Relaxed structures from a DFT study of interstitial H at the threading edge (a-type) dislocation in AlN (P63mc)

They can include metastable forms and reference structures, such as a clean host or a free molecule. Learned potentials proposed many of the starting structures, and made any amorphous part.

The defect in the dipole's cell (Al340HN340, net moment 1 μB), relaxed in r2SCAN:
681
Lattice="26.4386 0 -0.0002 1.6211 26.9622 -0.0001 0 0 9.9566" pbc="T T T"
Al 19.884 22.057 0.067
N 8.989 9.051 1.82
N 23.565 18.995 1.828
N 20.854 19.07 1.765
N 22.177 0.13 1.903
N 18.909 0.168 1.902
N 25.492 0.255 1.898
N 2.378 0.428 1.896
N 15.586 0.359 1.902
N 5.693 0.597 1.898
N 12.265 0.564 1.9
N 8.978 0.665 1.9
N 20.563 2.806 1.896
N 23.795 2.817 1.897
N 0.635 2.93 1.897
N 17.32 2.888 1.899
N 3.953 3.102 1.898
N 14.018 3.07 1.9
N 7.313 3.305 1.901
N 10.663 3.293 1.902
N 19.007 5.508 1.893
N 22.182 5.469 1.892
N 25.369 5.511 1.893
N 2.159 5.64 1.898
N 15.804 5.629 1.899
N 12.521 5.848 1.906
N 5.457 5.857 1.906
N 8.985 6.242 1.933
N 20.661 8.181 1.883
N 23.722 8.176 1.884
N 17.62 8.279 1.884
N 26.775 8.266 1.884
N 3.339 8.453 1.88
N 14.634 8.46 1.881
N 6.215 8.742 1.856
N 11.761 8.739 1.857
N 22.196 10.878 1.875
N 25.18 10.932 1.876
N 19.218 10.954 1.876
N 1.689 11.109 1.877
N 16.281 11.139 1.877
N 4.594 11.36 1.872
N 13.379 11.369 1.872
N 7.491 11.609 1.857
N 10.486 11.61 1.857
N 20.726 13.614 1.865
N 23.673 13.594 1.867
N 17.816 13.819 1.873
N 26.597 13.766 1.873
N 3.064 14.011 1.876
N 14.905 14.036 1.875
N 5.992 14.223 1.871
N 11.98 14.231 1.87
N 8.987 14.297 1.869
N 22.197 16.253 1.858
N 25.089 16.399 1.862
N 19.332 16.478 1.859
N 1.539 16.67 1.878
N 16.428 16.711 1.876
N 4.481 16.866 1.877
N 13.485 16.885 1.876
N 7.477 16.97 1.876
N 10.492 16.976 1.875
N 26.376 19.32 1.879
N 18.022 19.367 1.874
N 2.895 19.505 1.88
N 15.056 19.539 1.877
N 5.92 19.622 1.881
N 12.034 19.64 1.88
N 8.978 19.669 1.881
N 20 21.885 1.859
N 24.279 21.855 1.852
N 16.847 22.123 1.881
N 27.482 22.067 1.879
N 4.219 22.216 1.887
N 7.388 22.309 1.888
N 10.545 22.327 1.888
N 13.696 22.265 1.888
N 22.162 24.366 1.917
N 25.552 24.539 1.902
N 18.758 24.613 1.907
N 2.443 24.731 1.895
N 15.444 24.824 1.896
N 5.722 24.885 1.894
N 8.966 24.97 1.894
N 12.194 24.95 1.895
H 20.749 20.058 2.058
Al 22.176 1.945 2.476
Al 18.929 1.983 2.476
Al 25.457 2.052 2.476
Al 2.328 2.218 2.477
Al 15.635 2.157 2.478
Al 5.662 2.398 2.477
Al 12.307 2.367 2.477
Al 8.985 2.478 2.477
Al 20.585 4.606 2.478
Al 23.782 4.617 2.478
Al 0.571 4.722 2.479
Al 17.381 4.689 2.478
Al 3.847 4.887 2.481
Al 14.123 4.862 2.481
Al 7.212 5.095 2.5
Al 10.772 5.083 2.502
Al 19.108 7.306 2.48
Al 22.189 7.265 2.48
Al 25.278 7.307 2.481
Al 1.909 7.429 2.483
Al 16.057 7.424 2.483
Al 4.909 7.62 2.485
Al 13.068 7.615 2.485
Al 7.733 7.925 2.492
Al 10.243 7.921 2.491
Al 20.686 9.972 2.479
Al 23.703 9.965 2.479
Al 17.693 10.075 2.479
Al 26.707 10.06 2.48
Al 3.225 10.248 2.479
Al 14.75 10.261 2.478
Al 6.126 10.515 2.475
Al 11.851 10.515 2.474
Al 8.989 10.749 2.473
Al 19.217 12.738 2.476
Al 22.194 12.655 2.476
Al 25.18 12.713 2.477
Al 1.682 12.901 2.477
Al 16.295 12.937 2.475
Al 4.592 13.146 2.476
Al 13.384 13.158 2.475
Al 7.507 13.357 2.478
Al 10.469 13.36 2.478
Al 20.704 15.376 2.475
Al 23.683 15.356 2.475
Al 26.608 15.548 2.476
Al 17.811 15.609 2.473
Al 3.069 15.802 2.477
Al 14.904 15.83 2.476
Al 6.006 15.996 2.478
Al 11.967 16.005 2.478
Al 8.986 16.066 2.478
Al 22.188 17.979 2.484
Al 19.344 18.24 2.483
Al 25.065 18.159 2.475
Al 1.48 18.462 2.479
Al 16.482 18.508 2.475
Al 4.441 18.65 2.477
Al 7.462 18.75 2.477
Al 13.518 18.671 2.476
Al 10.5 18.756 2.477
Al 18.368 21.144 2.47
Al 26.007 21.086 2.47
Al 2.683 21.281 2.47
Al 15.23 21.322 2.472
Al 5.831 21.405 2.473
Al 12.103 21.426 2.473
Al 8.972 21.454 2.474
Al 20.384 23.603 2.481
Al 23.93 23.627 2.475
Al 27.279 23.842 2.471
Al 17.041 23.903 2.472
Al 4.122 23.999 2.472
Al 7.362 24.098 2.473
Al 10.574 24.117 2.474
Al 13.787 24.053 2.473
Al 22.154 26.22 2.475
Al 25.486 26.339 2.474
Al 18.829 26.406 2.479
Al 2.376 26.517 2.474
Al 15.505 26.617 2.475
Al 5.689 26.677 2.474
Al 12.222 26.749 2.474
Al 8.968 26.768 2.474
Al 23.19 20.607 2.589
N 7.702 7.834 4.343
N 10.275 7.83 4.344
N 8.989 10.719 4.329
N 23.689 15.339 4.348
N 20.692 15.354 4.348
N 22.152 17.959 4.334
N 25.055 18.139 4.344
N 18.927 2.002 4.388
N 22.178 1.964 4.388
N 25.458 2.076 4.386
N 2.329 2.247 4.386
N 15.634 2.181 4.389
N 5.666 2.426 4.391
N 12.302 2.394 4.392
N 8.985 2.501 4.392
N 20.587 4.617 4.382
N 23.782 4.631 4.381
N 0.568 4.74 4.382
N 17.384 4.702 4.384
N 3.842 4.909 4.387
N 14.128 4.88 4.388
N 7.226 5.127 4.394
N 10.755 5.116 4.395
N 19.113 7.303 4.373
N 22.19 7.266 4.373
N 25.274 7.307 4.372
N 1.895 7.423 4.37
N 16.071 7.413 4.371
N 4.877 7.596 4.363
N 13.1 7.588 4.364
N 20.684 9.962 4.367
N 23.705 9.957 4.367
N 26.712 10.047 4.367
N 17.688 10.059 4.367
N 3.231 10.229 4.366
N 14.746 10.24 4.367
N 6.13 10.486 4.355
N 11.848 10.485 4.355
N 22.193 12.643 4.36
N 19.205 12.719 4.361
N 25.191 12.698 4.361
N 1.698 12.88 4.365
N 16.283 12.916 4.366
N 4.607 13.124 4.363
N 13.371 13.135 4.363
N 7.516 13.337 4.353
N 10.462 13.339 4.353
N 26.622 15.527 4.361
N 17.807 15.594 4.362
N 3.082 15.782 4.366
N 14.895 15.808 4.365
N 6.014 15.981 4.363
N 11.959 15.989 4.363
N 8.986 16.054 4.361
N 19.393 18.253 4.359
N 1.474 18.445 4.367
N 16.489 18.488 4.366
N 4.439 18.641 4.37
N 7.461 18.745 4.37
N 13.518 18.659 4.37
N 10.498 18.75 4.37
N 22.976 20.624 4.371
N 18.32 21.143 4.369
N 25.954 21.084 4.392
N 2.667 21.285 4.384
N 15.226 21.322 4.381
N 5.825 21.411 4.379
N 12.102 21.429 4.378
N 8.97 21.46 4.378
N 20.397 23.635 4.394
N 23.919 23.629 4.402
N 17.04 23.926 4.39
N 27.271 23.858 4.389
N 4.119 24.019 4.385
N 7.362 24.115 4.383
N 10.574 24.132 4.383
N 13.787 24.069 4.385
N 22.154 26.239 4.396
N 18.83 26.429 4.391
N 25.485 26.362 4.39
N 2.377 26.545 4.387
N 15.501 26.645 4.389
N 5.691 26.704 4.387
N 8.969 26.79 4.387
N 12.22 26.771 4.387
Al 5.444 5.866 4.941
Al 12.534 5.854 4.941
Al 8.986 6.297 4.862
Al 8.989 8.992 4.942
Al 18.904 0.192 4.964
Al 22.177 0.154 4.962
Al 25.493 0.283 4.965
Al 15.585 0.381 4.964
Al 2.379 0.457 4.965
Al 5.695 0.621 4.963
Al 12.264 0.586 4.963
Al 8.979 0.684 4.962
Al 20.562 2.822 4.964
Al 23.797 2.838 4.963
Al 17.319 2.909 4.963
Al 0.635 2.956 4.963
Al 3.952 3.128 4.961
Al 14.019 3.092 4.96
Al 7.314 3.331 4.955
Al 10.663 3.319 4.955
Al 19.011 5.516 4.962
Al 22.183 5.478 4.963
Al 25.366 5.523 4.961
Al 15.814 5.637 4.957
Al 2.149 5.652 4.958
Al 20.661 8.178 4.965
Al 23.722 8.174 4.965
Al 17.623 8.27 4.965
Al 26.773 8.261 4.965
Al 3.333 8.438 4.966
Al 14.641 8.444 4.965
Al 6.219 8.707 4.957
Al 11.758 8.702 4.957
Al 19.21 10.939 4.966
Al 22.195 10.868 4.967
Al 25.186 10.92 4.967
Al 1.701 11.09 4.966
Al 16.272 11.12 4.965
Al 4.607 11.336 4.964
Al 13.367 11.345 4.963
Al 7.503 11.579 4.962
Al 10.475 11.58 4.962
Al 20.716 13.596 4.966
Al 23.679 13.578 4.966
Al 26.613 13.744 4.967
Al 17.803 13.801 4.964
Al 3.082 13.988 4.965
Al 14.89 14.013 4.964
Al 6.008 14.202 4.965
Al 11.967 14.21 4.965
Al 8.988 14.281 4.964
Al 22.19 16.228 4.952
Al 25.098 16.376 4.969
Al 19.332 16.469 4.968
Al 1.551 16.647 4.967
Al 16.42 16.692 4.964
Al 4.492 16.849 4.968
Al 13.478 16.868 4.967
Al 7.481 16.959 4.967
Al 10.49 16.964 4.967
Al 23.542 18.963 4.981
Al 20.905 19.175 5.021
Al 26.357 19.295 4.97
Al 18.039 19.36 4.963
Al 2.885 19.492 4.971
Al 15.065 19.527 4.971
Al 5.918 19.618 4.97
Al 12.037 19.635 4.969
Al 8.979 19.667 4.968
Al 24.216 21.832 5.012
Al 19.985 21.861 5.038
Al 16.845 22.136 4.979
Al 27.459 22.07 4.979
Al 4.212 22.226 4.97
Al 7.387 22.318 4.967
Al 10.547 22.335 4.967
Al 13.697 22.271 4.969
Al 22.147 24.395 4.964
Al 18.761 24.622 4.97
Al 25.546 24.562 4.968
Al 2.44 24.755 4.967
Al 15.446 24.845 4.967
Al 5.723 24.906 4.966
Al 8.967 24.987 4.965
Al 12.195 24.966 4.965
N 6.215 8.741 6.834
N 11.762 8.739 6.835
N 8.989 9.051 6.799
N 13.379 11.37 6.85
N 7.491 11.609 6.836
N 10.486 11.61 6.836
N 20.725 13.608 6.844
N 23.68 13.578 6.842
N 5.993 14.223 6.849
N 11.981 14.231 6.849
N 8.988 14.297 6.847
N 22.214 16.197 6.809
N 25.098 16.387 6.847
N 23.593 18.968 6.833
N 18.053 19.377 6.845
N 22.177 0.132 6.88
N 18.908 0.176 6.882
N 25.486 0.248 6.878
N 2.375 0.424 6.875
N 15.581 0.367 6.877
N 5.692 0.596 6.877
N 12.264 0.564 6.878
N 8.978 0.665 6.878
N 20.564 2.807 6.875
N 23.796 2.817 6.875
N 0.634 2.928 6.875
N 17.32 2.891 6.877
N 3.952 3.1 6.876
N 14.016 3.072 6.877
N 7.312 3.304 6.879
N 10.662 3.294 6.88
N 19.007 5.509 6.872
N 22.183 5.469 6.87
N 25.369 5.511 6.871
N 2.159 5.638 6.876
N 15.803 5.63 6.877
N 12.52 5.849 6.885
N 5.457 5.857 6.884
N 8.985 6.242 6.911
N 20.661 8.181 6.862
N 23.723 8.174 6.862
N 17.62 8.279 6.862
N 26.776 8.264 6.862
N 3.339 8.452 6.858
N 14.634 8.462 6.859
N 22.196 10.875 6.853
N 25.182 10.926 6.853
N 19.217 10.953 6.854
N 1.691 11.107 6.856
N 16.282 11.143 6.857
N 4.595 11.359 6.85
N 17.821 13.83 6.855
N 26.601 13.761 6.852
N 3.066 14.01 6.855
N 14.907 14.038 6.853
N 19.356 16.509 6.853
N 1.543 16.669 6.856
N 16.434 16.715 6.853
N 4.483 16.867 6.855
N 13.489 16.885 6.854
N 7.478 16.97 6.854
N 10.494 16.976 6.854
N 21.011 19.179 6.903
N 26.38 19.31 6.852
N 2.894 19.503 6.857
N 15.072 19.535 6.859
N 5.92 19.622 6.859
N 12.04 19.639 6.86
N 8.98 19.669 6.86
N 24.115 21.785 6.918
N 20.011 21.95 6.871
N 27.43 22.046 6.881
N 16.859 22.122 6.878
N 4.206 22.211 6.87
N 7.385 22.308 6.868
N 10.546 22.326 6.867
N 13.7 22.263 6.869
N 22.147 24.386 6.89
N 25.53 24.517 6.884
N 18.748 24.639 6.88
N 2.433 24.721 6.876
N 15.445 24.825 6.876
N 5.719 24.882 6.873
N 12.194 24.95 6.874
N 8.965 24.969 6.873
Al 20.712 15.372 7.449
Al 17.829 15.632 7.449
Al 22.229 17.906 7.429
Al 19.454 18.327 7.43
Al 16.518 18.512 7.449
Al 22.668 20.501 7.417
Al 25.892 21.05 7.446
Al 18.425 21.152 7.423
Al 2.656 21.276 7.449
Al 15.241 21.32 7.448
Al 20.367 23.649 7.43
Al 17.048 23.907 7.444
Al 22.153 26.229 7.449
Al 18.823 26.422 7.448
Al 22.177 1.946 7.453
Al 18.929 1.988 7.454
Al 25.454 2.047 7.455
Al 2.326 2.215 7.455
Al 15.632 2.162 7.454
Al 5.662 2.397 7.455
Al 12.306 2.368 7.455
Al 8.985 2.478 7.455
Al 20.585 4.607 7.456
Al 23.782 4.617 7.456
Al 0.571 4.72 7.457
Al 17.38 4.691 7.456
Al 3.847 4.886 7.46
Al 14.122 4.863 7.459
Al 7.211 5.094 7.478
Al 10.771 5.083 7.48
Al 19.108 7.306 7.459
Al 22.189 7.265 7.458
Al 25.278 7.306 7.459
Al 1.909 7.428 7.462
Al 16.057 7.425 7.461
Al 4.909 7.619 7.463
Al 13.069 7.616 7.463
Al 7.733 7.924 7.47
Al 10.244 7.921 7.47
Al 20.685 9.971 7.456
Al 23.704 9.963 7.456
Al 17.693 10.076 7.457
Al 26.709 10.056 7.458
Al 3.227 10.247 7.457
Al 14.752 10.264 7.456
Al 6.126 10.514 7.453
Al 11.852 10.515 7.452
Al 8.989 10.749 7.451
Al 19.217 12.738 7.454
Al 22.196 12.652 7.452
Al 25.186 12.704 7.455
Al 1.685 12.899 7.455
Al 16.299 12.944 7.453
Al 4.593 13.146 7.454
Al 13.386 13.159 7.453
Al 7.508 13.358 7.456
Al 10.47 13.36 7.456
Al 23.697 15.333 7.451
Al 26.616 15.543 7.455
Al 3.072 15.802 7.455
Al 14.912 15.833 7.452
Al 6.007 15.996 7.457
Al 11.97 16.006 7.456
Al 8.988 16.066 7.456
Al 25.073 18.155 7.455
Al 1.478 18.463 7.455
Al 4.44 18.651 7.455
Al 13.529 18.671 7.454
Al 7.462 18.75 7.455
Al 10.503 18.756 7.455
Al 5.824 21.404 7.451
Al 12.106 21.425 7.452
Al 8.971 21.454 7.452
Al 23.878 23.598 7.452
Al 27.259 23.828 7.451
Al 4.116 23.996 7.451
Al 7.361 24.097 7.452
Al 10.574 24.117 7.452
Al 13.789 24.052 7.451
Al 25.476 26.325 7.452
Al 2.371 26.51 7.453
Al 15.505 26.619 7.452
Al 5.687 26.675 7.452
Al 12.222 26.749 7.452
Al 8.967 26.767 7.452
N 1.895 7.421 9.348
N 16.071 7.414 9.349
N 4.878 7.595 9.342
N 13.1 7.59 9.343
N 7.702 7.834 9.322
N 10.275 7.83 9.322
N 20.683 9.96 9.345
N 23.706 9.955 9.345
N 26.714 10.044 9.345
N 17.688 10.058 9.345
N 3.232 10.228 9.344
N 14.746 10.241 9.345
N 6.13 10.486 9.333
N 11.848 10.486 9.334
N 8.989 10.719 9.308
N 22.195 12.637 9.338
N 19.203 12.716 9.339
N 25.197 12.688 9.34
N 1.7 12.88 9.344
N 16.284 12.92 9.343
N 4.607 13.124 9.341
N 13.372 13.136 9.341
N 7.516 13.338 9.331
N 10.462 13.339 9.331
N 20.698 15.343 9.329
N 23.704 15.31 9.331
N 26.625 15.527 9.34
N 17.814 15.603 9.338
N 3.083 15.783 9.345
N 14.899 15.811 9.344
N 6.015 15.981 9.341
N 11.96 15.99 9.341
N 8.987 16.054 9.34
N 22.226 17.855 9.292
N 25.06 18.141 9.33
N 19.428 18.279 9.311
N 1.47 18.447 9.347
N 16.512 18.493 9.345
N 4.437 18.641 9.349
N 7.461 18.745 9.348
N 13.525 18.659 9.347
N 10.501 18.75 9.348
N 22.648 20.572 9.35
N 18.927 2.01 9.367
N 22.18 1.966 9.366
N 25.457 2.074 9.363
N 2.328 2.245 9.364
N 15.63 2.189 9.367
N 5.666 2.425 9.369
N 12.301 2.394 9.37
N 8.985 2.501 9.37
N 20.587 4.619 9.36
N 23.783 4.631 9.36
N 0.568 4.739 9.36
N 17.384 4.705 9.362
N 3.842 4.908 9.365
N 14.126 4.883 9.366
N 7.225 5.126 9.373
N 10.754 5.117 9.373
N 19.113 7.303 9.351
N 22.19 7.265 9.351
N 25.274 7.306 9.351
N 18.399 21.134 9.351
N 25.873 21.059 9.363
N 2.646 21.281 9.36
N 15.244 21.319 9.357
N 5.819 21.411 9.357
N 12.108 21.428 9.356
N 8.97 21.459 9.356
N 23.877 23.622 9.377
N 20.381 23.717 9.37
N 17.05 23.928 9.367
N 27.255 23.852 9.366
N 4.114 24.016 9.363
N 7.361 24.114 9.361
N 10.575 24.131 9.361
N 13.79 24.068 9.363
N 22.155 26.253 9.375
N 25.478 26.354 9.368
N 2.373 26.54 9.364
N 18.822 26.459 9.367
N 15.502 26.646 9.367
N 5.69 26.702 9.365
N 8.969 26.789 9.365
N 12.221 26.77 9.366
Al 8.986 6.297 9.84
Al 21.008 19.075 9.837
Al 18.904 0.203 9.942
Al 22.179 0.159 9.942
Al 25.49 0.279 9.941
Al 15.578 0.395 9.945
Al 2.377 0.455 9.942
Al 5.694 0.62 9.941
Al 12.263 0.587 9.941
Al 8.979 0.684 9.94
Al 20.563 2.825 9.942
Al 23.798 2.839 9.941
Al 17.318 2.912 9.941
Al 0.635 2.954 9.94
Al 3.952 3.127 9.939
Al 14.016 3.096 9.939
Al 7.313 3.33 9.933
Al 10.662 3.319 9.933
Al 19.011 5.517 9.94
Al 22.183 5.479 9.941
Al 25.366 5.523 9.94
Al 15.813 5.638 9.936
Al 2.149 5.651 9.936
Al 5.444 5.866 9.919
Al 12.533 5.856 9.919
Al 20.661 8.177 9.944
Al 23.722 8.172 9.944
Al 17.623 8.27 9.944
Al 26.774 8.259 9.944
Al 3.333 8.438 9.944
Al 14.641 8.445 9.943
Al 6.22 8.706 9.935
Al 11.758 8.703 9.935
Al 8.989 8.992 9.921
Al 19.209 10.937 9.945
Al 22.195 10.863 9.945
Al 25.189 10.914 9.946
Al 1.701 11.09 9.945
Al 16.272 11.121 9.942
Al 4.608 11.336 9.942
Al 13.367 11.346 9.942
Al 7.503 11.579 9.94
Al 10.475 11.58 9.94
Al 20.715 13.586 9.944
Al 23.686 13.56 9.947
Al 26.614 13.744 9.944
Al 17.805 13.804 9.939
Al 3.083 13.988 9.944
Al 14.891 14.015 9.942
Al 6.008 14.202 9.944
Al 11.967 14.211 9.943
Al 8.988 14.281 9.942
Al 25.098 16.372 9.941
Al 19.343 16.474 9.925
Al 1.551 16.648 9.945
Al 16.424 16.693 9.942
Al 4.492 16.85 9.947
Al 13.48 16.868 9.945
Al 7.481 16.959 9.945
Al 10.491 16.964 9.945
Al 23.535 18.96 9.913
Al 18.064 19.348 9.949
Al 26.353 19.293 9.949
Al 2.882 19.492 9.949
Al 15.075 19.523 9.945
Al 5.917 19.618 9.948
Al 12.041 19.634 9.946
Al 8.98 19.666 9.946
Al 24.105 21.799 9.892
Al 16.856 22.133 9.944
Al 27.423 22.061 9.932
Al 4.202 22.223 9.944
Al 7.385 22.317 9.945
Al 10.549 22.334 9.945
Al 13.705 22.269 9.945
Al 22.149 24.421 9.949
Al 25.532 24.55 9.943
Al 2.434 24.75 9.944
Al 15.445 24.845 9.945
Al 5.721 24.905 9.944
Al 8.967 24.986 9.943
Al 12.196 24.965 9.943
Al 22.208 16.175 9.953
Al 18.739 24.678 9.954
